Computed values

According to ωB97X-D3(BJ), the formation of SiHCl2SiCl3 from SiCl4 and SiHCl via gas-phase insertion has a ΔS_rxn at 298 K and 1 bar of -150.1 J/(mol K) and a zero-point vibrational energy contribution to the heat of reaction of 10.3 kJ mol⁻¹.
At the r2SCAN ΔSCF on r2SCAN+rVV10 geometries level, a surface O atom (bonded to H and 2 Al, and to Hf of the adsorbate; donating 2 H bonds to O; level with the adsorbate-free surface's top heavy atom) beside the adsorbed product of the step O-H* + HfI4 → O-HfI3* + HI on hydroxylated α-Al2O3 (0001) facet with bridge-bonded OH at a surface concentration of 15.3/nm² (θ = 0.73 nm⁻²) (remark: its lab check passed, but had no case like this; the product may have lower forms) shows an O 1s core-level binding energy (CLBE, from the surface's pre-adsorption vacuum level, aligned to one measured peak) of 536.29 eV, an O 1s CLS relative to the substrate component of 2.05 eV, a ΔBE_initial(O 1s) vs. substrate peak of 1.86 eV and a final-state relaxation term in BE(O 1s) − BE(substrate O 1s) of 0.19 eV.